Computed values

DFT (r2SCAN) predicts that a neutral missing Al atom (VAl) (site 1 of 2) in tetragonal TiNbRu4Al2 in P4/mmm, tetragonal (32-atom cell, μ_i = μ_i(pure element)) has a defect formation energy of 5.5 eV.